Pd₃Se₄ (C2/m, No. 12) by r²SCAN -> elastic constant (C46) 4.7 GPa
NaH2As3O9 (P-1) by r²SCAN -> elastic constant (C45) 2.5 GPa, elastic constant (C46) -3.4 GPa, elastic constant (C56) -3.7 GPa
Hf5Zn3 (P4/mmm) by r²SCAN -> elastic constant (C11) 184 GPa, elastic constant (C12) 71.3 GPa, elastic constant (C13) 104 GPa, elastic constant (C33) 149 GPa, elastic constant (C44) 102 GPa, elastic constant (C66) 54.9 GPa
SbS24I3 (R3m) by r2SCAN+rVV10 -> elastic constant (C11) 24.4 GPa, elastic constant (C12) 9.3 GPa, elastic constant (C13) 6.0 GPa, elastic constant (C33) 15.0 GPa, elastic constant (C44) 5.9 GPa, elastic constant (C14) 0.9 GPa
Rh₄SrB₄ (P4₂/n, No. 86) by r²SCAN -> elastic constant (C11) 276 GPa, elastic constant (C12) 135 GPa, elastic constant (C13) 168 GPa, elastic constant (C33) 366 GPa, elastic constant (C44) 91.8 GPa, elastic constant (C66) 108 GPa
NbCa₂O₃N (Cmc2₁, No. 36) by r²SCAN -> elastic constant (C11) 202 GPa, elastic constant (C12) 120 GPa, elastic constant (C13) 97.6 GPa, elastic constant (C22) 166 GPa, elastic constant (C23) 42.6 GPa, elastic constant (C33) 176 GPa
In₂Pd₅Ti (I4/mmm, No. 139) by r²SCAN -> elastic constant (C11) 212 GPa, elastic constant (C12) 123 GPa, elastic constant (C13) 138 GPa, elastic constant (C33) 202 GPa, elastic constant (C44) 83.6 GPa, elastic constant (C66) 75.1 GPa
Ti₇As₂S₂ (Imm2, No. 44) by r²SCAN -> elastic constant (C55) 99.4 GPa, elastic constant (C66) 116 GPa
NbNiSi (Pnma) by r²SCAN -> elastic constant (C44) 140 GPa, elastic constant (C55) 93.5 GPa, elastic constant (C66) 101 GPa
EuMnOSe (Cmc21) by r²SCAN -> elastic constant (C11) 108 GPa, elastic constant (C12) 56.4 GPa, elastic constant (C13) 26.6 GPa, elastic constant (C22) 83.9 GPa, elastic constant (C23) 33.4 GPa, elastic constant (C33) 133 GPa
VYF₅ (C2/c, No. 15) by r2SCAN+U -> elastic constant (C44) 36.2 GPa, elastic constant (C55) 68.2 GPa, elastic constant (C66) 17.3 GPa, elastic constant (C15) 73.7 GPa, elastic constant (C25) -26.5 GPa, elastic constant (C35) -24.3 GPa
InSr₂GeSe₅ (Cmc2₁, No. 36) by r2SCAN+rVV10 -> elastic constant (C11) 106 GPa, elastic constant (C12) 34.7 GPa, elastic constant (C13) 29.6 GPa, elastic constant (C22) 54.9 GPa, elastic constant (C23) 33.7 GPa, elastic constant (C33) 55.0 GPa
Ru₂La₃Ge₄ (C2/m, No. 12) by r²SCAN -> elastic constant (C44) 31.4 GPa, elastic constant (C55) 42.6 GPa, elastic constant (C66) 57.5 GPa, elastic constant (C15) 12.8 GPa, elastic constant (C25) 0.5 GPa, elastic constant (C35) -12.9 GPa
C₂₀H₁₀N₄O₂ (P-1, No. 2) by r2SCAN+rVV10 -> elastic constant (C44) 9.7 GPa, elastic constant (C55) 10.4 GPa, elastic constant (C66) 10.6 GPa, elastic constant (C14) -2.8 GPa, elastic constant (C15) -0.6 GPa, elastic constant (C16) 2.0 GPa
AuCu₃Pd (C2/c, No. 15) by r²SCAN -> elastic constant (C46) -16.9 GPa
Fe₅B₂P (I4/mcm, No. 140) by r²SCAN -> elastic constant (C11) 361 GPa, elastic constant (C12) 129 GPa, elastic constant (C13) 138 GPa, elastic constant (C33) 316 GPa, elastic constant (C44) 137 GPa, elastic constant (C66) 138 GPa
Sr3Al2Ge3 (Cmcm) by r²SCAN -> elastic constant (C44) 31.4 GPa, elastic constant (C55) 32.7 GPa, elastic constant (C66) 19.6 GPa
ordered Ge₀.₅Si₀.₅O₂ (I-4, No. 82) by r²SCAN -> elastic constant (C16) -1.0 GPa
Sn₂La₆CO (Fm-3m, No. 225) by r²SCAN -> elastic constant (C11) 133 GPa, elastic constant (C12) 38.2 GPa, elastic constant (C44) 36.1 GPa
C14H14N8NiO2 (P21/c) by r2SCAN+rVV10 -> elastic constant (C11) 19.6 GPa, elastic constant (C12) 10.1 GPa, elastic constant (C13) 10.3 GPa, elastic constant (C22) 43.2 GPa, elastic constant (C23) 19.7 GPa, elastic constant (C33) 22.5 GPa
In3Ga7 (C2/m) by r²SCAN -> elastic constant (C46) -6.5 GPa
CoFe₃W₂ (P6₃/mmc, No. 194) by r²SCAN -> elastic constant (C11) 386 GPa, elastic constant (C12) 150 GPa, elastic constant (C13) 150 GPa, elastic constant (C33) 442 GPa, elastic constant (C44) 96.3 GPa
SnCaO₃ (C2/c, No. 15) by r²SCAN -> elastic constant (C11) 271 GPa, elastic constant (C12) 92.1 GPa, elastic constant (C13) 145 GPa, elastic constant (C22) 285 GPa, elastic constant (C23) 108 GPa, elastic constant (C33) 263 GPa
hauerite (MnS₂) (Pa-3, No. 205) by r²SCAN -> elastic constant (C11) 122 GPa, elastic constant (C12) 38.0 GPa, elastic constant (C44) 37.6 GPa